{"compound": "hfac ligand loss on Cu(111) (AlH(hfac)* → AlH* + hfac*)", "system": "hfac: hexafluoroacetylacetonate", "method": "optB88-vdW//rev-vdW-DF2", "remark": "the same calculation in rev-vdW-DF2 missed its lab check; a much lower path may exist", "forward activation barrier from the adsorbed reactant [eV]": 2.52}
{"compound": "atomic Br adsorbed on Sc/Si-terminated ScSi(010) (axes c < a < b)", "method": "detailed balance with unit sticking on optB88-vdW//rev-vdW-DF2", "remark": "the same calculation in rev-vdW-DF2 missed its lab check on binding energies", "log10(k_des/s⁻¹) at 200 °C": -32.7, "log10(k_des/s⁻¹) at 300 °C": -24.6, "log10(k_des/s⁻¹) at 400 °C": -18.9}
{"compound": "clean GaN(10-10)", "system": "etch step NF3(g) → 3 F (each on 1 Ga) + N (on 1 N), which frees N2, with the surface's Ga-N formed, and Ga-N and Ga-N parted (NF3 breaking its N-F bond), simulation cell of 0.99 nm²", "method": "rev-vdW-DF2//r2SCAN+rVV10", "remark": "not checked against measurements", "pre-reaction adsorption energy (negative = favorable) [eV]": -0.28, "ΔE (separated reactants → product) [eV]": -7.63}
{"compound": "the reaction Hf(N(CH3)2)2(NH3)(Cp)* → Hf(N(CH3)2)2(Cp)* + NH3* on Hf/N-terminated HfN(100)", "method": "rev-vdW-DF2", "remark": "this method missed its lab check", "forward activation barrier from the adsorbed reactant [eV]": 0.25}
{"compound": "bimolecular gas-phase exchange TiBr4 + TiCl4 → TiBr3Cl + TiBrCl3", "method": "transition-state theory with Eckart tunneling on ωB97M-V//ωB97X-D3(BJ)", "remark": "not checked against measurements", "log10 per-collision reaction probability (HPL, 100 °C)": -7.5, "log10 per-collision reaction probability (HPL, 200 °C)": -7.1, "log10 per-collision reaction probability (HPL, 300 °C)": -6.8, "log10 per-collision reaction probability (HPL, 400 °C)": -6.6}
{"compound": "zinc-blende GaAs", "space_group": "F-43m", "system": "O on As's site next to Si on Ga's site, charge 0, Cs symmetry, local vibrational mode: the highest of 4, shared by the defect's O and Si", "method": "r2SCAN", "kinetic energy distribution (KED) fraction for the O atom in the defect": 0.66, "kinetic energy distribution (KED) fraction for the Si atom in the defect": 0.34, "vibration angle of the defect's O atom from a ⟨110⟩ direction [°]": 15}
{"compound": "anatase (titanium dioxide)", "system": "substitutional Cr impurity at the Ti site, total magnetic moment 2 μB for q = 0 and 3 μB for q = -1", "method": "DD-r2SCAN", "generalised configuration coordinate offset ΔQ between the 0 and -1 charge states [amu^½ Å]": 1.73, "peak atomic displacement for the 0/-1 charge-state pair [Å]": 0.12}
{"compound": "an extra B atom in amorphous Ti37Al27C36", "system": "in one cell, at the most stable site, with nearby atoms C 1.55, C 1.63, Ti 2.19, Al 2.32, Al 2.33, Ti 2.33, Ti 2.48 Å away", "method": "r2SCAN", "remark": "a learned potential made the glass", "lowest of the three normal-mode frequencies of boron in a rigid host [1/cm]": 374, "intermediate of the three vibrational eigenfrequencies of the B atom in a static host [1/cm]": 581, "B vibrational frequency (frozen host, highest of three modes) [1/cm]": 851}